Calculated properties

| crystal | symmetry | method | remark | ΔH<sub>mix</sub> relative to SrIn<sub>2</sub>SnO<sub>6</sub> (R3) and SrAl<sub>2</sub>SnO<sub>6</sub> (R3) [meV/atom] |
|---|---|---|---|---|
| SnInAlSrO<sub>6</sub> | R3 | DFT-LDA | doubtful: it includes the strain energy of another functional's geometry | 0.437 |